First-principles data

AlCl3 adsorbate on a fluorinated m-HfO2(-111) slab, 18.3 F atoms/nm², associative (non-dissociative) adsorption at 0.76 nm⁻²; RPBE-D3//r2SCAN+rVV10 (remark: not checked against measurements; counts from the monomer, though the vapour can be largely dimers; the surface is metastable, as it has a lower form; a bond of the surface opens); E_ads (negative for stable adsorption) -1.22 eV
octamethylcyclotetrasiloxane adsorbed on α-cristobalite SiO2(101) with 4.9 single silanols per nm², associative (non-dissociative) adsorption at 0.61 nm⁻²; RPBE-D3//r2SCAN+rVV10 (remark: the same calculation in r2SCAN+rVV10 missed its lab check); E_ads (negative for stable adsorption) -0.98 eV
O2 on the hydroxylated (001) facet of anatase-phase TiO2 carrying 4.7 terminal OH groups per nm², associative (non-dissociative) adsorption at 0.78 nm⁻²; HSE06-D3//r2SCAN+rVV10 (remark: not checked against measurements; the real surface's reconstruction is left out); E_ads (negative for stable adsorption) -0.13 eV
HfI4 adsorbed on H-terminated Si(100)-(2×1) with one H per dimer atom, associative (non-dissociative) adsorption at 0.85 nm⁻²; HSE06-D3//r2SCAN+rVV10 (remark: not checked against measurements); E_ads (negative for stable adsorption) -0.85 eV
InCl3 adsorbate on a fluorinated α-Al2O3(0001) slab, 15.3 bridging F atoms/nm², associative (non-dissociative) adsorption at 0.73 nm⁻²; ωB97M-V//r2SCAN+rVV10 (remark: not checked against measurements; counts from the monomer, though the vapour can be largely dimers); E_ads (negative for stable adsorption) -0.51 eV
aniline adsorbed on Mo(110), with half a layer of O in threefold hollows (2×1), coverage 0.89 per nm², intact; rev-vdW-DF2 (remark: not checked against measurements); E_ads (negative for stable adsorption) -1.22 eV
HfI4 on NH2/NH-covered amorphous Si3N4 (4.3 and 4.3 per nm², respectively), associative (non-dissociative) adsorption at 0.86 nm⁻²; ωB97M-V//r2SCAN+rVV10 (remark: not checked against measurements; one small patch, and a learned potential made the glass; the surface is metastable, as it has a lower form; at best metastable, as a reacted form is lower in r2SCAN+rVV10); E_ads (negative for stable adsorption) -2.31 eV
CH3NC(CH3)NCH2/Ru(10-11) adsorption system; RPBE//rev-vdW-DF2 (remark: the same calculation in rev-vdW-DF2 missed its lab check); adsorption energy (negative values indicate binding) -2.09 eV; formation energy (gas-phase references: CH4, NH3, H2) 4.69 eV
Zn(C2H5)(hfac) on Cu(111), hfac: hexafluoroacetylacetonate; optB88-vdW//rev-vdW-DF2 (remark: the same calculation in rev-vdW-DF2 missed its lab check); adsorption energy (negative values indicate binding) -1.38 eV; formation energy relative to Zn(s), CH4(g), H2O(g), HF(g) and H2(g) 9.57 eV
SiClF3/Mo5Si3(110) (Si-terminated); optB88-vdW//rev-vdW-DF2 (remark: the same calculation in rev-vdW-DF2 missed its lab check); adsorption energy (negative values indicate binding) -0.36 eV; ΔE_form (ref. HF(g), SiH4(g), HCl(g), H2(g)) -5.18 eV
H2 adsorbed on Al-terminated θ-CuAl2(001) precovered with 15.7 Al per nm², surface cell area 1.46 nm²; optB88-vdW//rev-vdW-DF2 (remark: the same calculation in rev-vdW-DF2 missed its lab check on clean surfaces; a stray imaginary mode, so a lower structure may lie near); adsorption energy (negative values indicate binding) -0.07 eV; ΔE_ads relative to the clean surface (positive = weaker adsorption) -0.01 eV
CF2 adsorbed on the clean InP(110) surface, associative (non-dissociative) adsorption at 0.68 nm⁻²; RPBE-D3//r2SCAN+rVV10 (remark: the same calculation in r2SCAN+rVV10 missed its lab check; a bond of the surface opens); E_ads (negative for stable adsorption) -0.97 eV
Al(CH3CH(CH2)CH3)2Cl(ads) on RuAl(100) (Al termination); rev-vdW-DF2 (remark: this method missed its lab check); adsorption energy (negative values indicate binding) -2.04 eV; formation energy (reference phases: Al(s), CH4(g), HCl(g), H2(g)) 1.97 eV
CF2 on 4H-polytype SiC(0001) whose top Si atoms each carry one OH, associative (non-dissociative) adsorption at 1.02 nm⁻²; rev-vdW-DF2//r2SCAN+rVV10 (remark: not checked against measurements; an idealized termination; at best metastable, as a reacted form is lower in r2SCAN+rVV10); E_ads (negative for stable adsorption) -0.29 eV
HfCp2Me2 adsorbed on TiN(111), with a full layer of NH in the places of the next N, associative (non-dissociative) adsorption at 1.08 nm⁻²; vdW-DF2 (remark: not checked against measurements; an idealized termination); E_ads (negative for stable adsorption) -0.68 eV